Computed values

We ran HSE06 on an ultrathin sheet of ScGe2SbSe5 (-1.5% equibiaxial in-plane strain) and found that its theoretical VBM–CBM gap is 0.93 eV.